First-principles data

Formula & Case & Functional & Remark & Result \\
\hline
homogeneous gas-phase protolytic reaction between TaH$_2$(CH$_3$O)$_3$ and H$_2$ producing TaH$_3$(CH$_3$O)$_2$ and CH$_3$OH & - & PBE0-D3(BJ)//ωB97X-D3(BJ) & the same calculation in ωB97M-V missed its lab check on activation energies; the saddle lies below the separated products & H(TS) − H(separated reactants) at 298 K on the singlet (S = 0) surface 102.0 kJ/mol \\
one gallium atom on free-standing monolayer 1H-TaS$_2$ with oxygen in place of one sulfur of the upper face & where it lands from above & rev-vdW-DF2 & the same calculation in r2SCAN+rVV10 missed its lab check & height above the mid-plane of the sheet 3.11 Å \\
bare Co(0001) & reaction SiH3(NiPr2) → SiH3* + NiPr2* (dissociative adsorption), 0.84 nm² cell & RPBE//r2SCAN+rVV10 & not checked against measurements; crowded by its periodic images & E(product) − E(separated reactants) 0.21 eV \\
MeCpH adsorbed on Ir(100) & MeCpH: 1-methylcyclopentadiene & rev-vdW-DF2 & - & zero-point energy change on adsorption (ΔZPE) 0.01 eV; Bader net charge Q$_{ads}$ -0.16 e; adsorption-induced work function change at a coverage of one adsorbate per 1.19 nm² -0.82 eV; maximum harmonic vibrational wavenumber of the adsorbate 3007 cm^-1 \\
the reaction N2H4* → 2 NH2* on Mo(110) precovered with 1.1 PhMe per nm² & 1.75 nm² cell & harmonic transition-state theory on rev-vdW-DF2 & this method missed its lab check on clean surfaces' barriers; any barrier to entering the layer is left out & log10 γ (reaction probability per gas-phase collision with the surface, no blocking by the layer, 300 °C) 0.0 \\
β-Si$_3$N$_4$(10$\bar{1}$0) (NH$_2$: 4.5 nm⁻², NH: 4.5 nm⁻²) & etch step (*N)3Si(OH) + H2O(g) → (*N)2Si(OH)2 + *NH (H2O breaking the Si-N back bond, with a neighbouring group of the surface as the proton's relay), 1.32 nm² cell & RPBE//r2SCAN+rVV10 & not checked against measurements & energy of adsorption before reaction (negative = favourable) -0.21 eV; energy change on forming the product from the separated reactants 0.24 eV; reaction energy E$_{rxn}$ of product formation at the best site located, referenced to infinitely separated reactants 0.08 eV \\
clean wurtzite ZnO(10$\bar{1}$0) & ordered monolayer of the alcohol C8H18O (R-OH → RO* + H*, R = octyl, H* on a surface anion), 4.47 molecules per nm², 3 per cell & BEEF-vdW on rev-vdW-DF2 geometries & not checked against measurements; protons moved, so the layer isn't quite the equation's product & grafting energy per molecule from the vapour onto the ungrafted surface (favourable when negative) -1.55 eV \\
bare (110)-oriented tungsten surface & C atom (in C8H24N4Ta; bonded to 3 H and N; one of 8 alike) of the adsorbed product of the step Ta(NMe2)5 → Ta(NMe2)4* + NMe2*, coverage 0.88 per nm² & r2SCAN+rVV10 & the product may have lower forms & smallest bond length d(C–H) 1.08 Å; longest C–H bond 1.12 Å; interatomic distance between bonded C and N atoms 1.47 Å; vertical offset Δz from the highest non-H atom of the pre-adsorption surface 2.8 Å \\
non-crystalline SiO$_2$ carrying 4.1 OH per nm² of surface & C atom (in C12H28HfO4; bonded to H, O and 2 C; C-O 1.41 Å, C-C 1.52 Å; one of 3 alike) of reacted Hf(OiPr)4 (split into C9H21HfO3 (on O) and C3H7O (on Si)), coverage 0.34 per nm² & r2SCAN ΔSCF on r2SCAN+rVV10 geometries & its lab check passed, but had no case like this; one small patch, and a learned potential made the glass; the surface is metastable, as it has a lower form; other products may be lower & E$_B$(C 1s) (adsorbate-free surface E$_{vac}$ = 0, calibrated to one experimental line) 291.69 eV \\
AlN & yttrium at the aluminum position, net spin 1 μB at charge +1 and 0 μB at charge 0 & HISS & such values missed their lab check & PL band width W(0 K) for electron capture by the +1 state 0.55 eV \\
gas-phase reaction MoCp2 + Si(OH)(OSiH3)3 → MoH(OSi(OSiH3)3)Cp2 & second reactant: a molecular model of a lone silanol; surface modeled: silica & transition-state theory with Eckart tunneling on ωB97M-V//ωB97X-D3(BJ) & not checked against measurements; needs a change of spin, so may be far slower; another path, which needs no crossing of spins, may set the rate & log10 of the singlet-channel reaction efficiency k/k$_{coll}$ at 100 °C in the high-pressure limit -11.5; log10 of the singlet-channel reaction efficiency k/k$_{coll}$ at 200 °C in the high-pressure limit -10.8; log10 of the singlet-channel reaction efficiency k/k$_{coll}$ at 300 °C in the high-pressure limit -10.3; log10 of the singlet-channel reaction efficiency k/k$_{coll}$ at 400 °C in the high-pressure limit -9.9 \\
cleavage of the Al–O bond by aqueous H$_2$PO$_4$⁻ in the Al(OH)$_2$(H$_2$O)-OAl(OH)$_2$(H$_2$O) cluster model of Al$_2$O$_3$ & 3 further explicit waters, etchant at 1 mol/L, a path on which the metal first binds the new group & PBE0-D3(BJ)/SMD//B3LYP-D4 & this method missed its lab check; includes the metal's uptake of water; the metal may hold too few waters; forms with a further bridge, which can be much lower, were left out & free energy of TS1 (Al–O formation with H transfer) relative to the isolated reactants at 25 °C -8.4 kJ/mol; ΔG$_{TS2}$ relative to the free reactants (Al-O breaking, T = 25 °C) -28.5 kJ/mol \\